Calculated properties

Calculations on Rb2 S5 Tl8 (I422) with PBEsol, harmonic yield a softest optical mode frequency at q = 0 in GGA-PBEsol (negative if unstable) of 20 1/cm, a highest zone-centre vibrational frequency in PBEsol neglecting LO–TO splitting of 181 1/cm, a lowest phonon frequency at cell-doubling q-points (PBEsol, negative if imaginary) of -20 1/cm and an upper edge of the PBEsol phonon spectrum of 219 1/cm.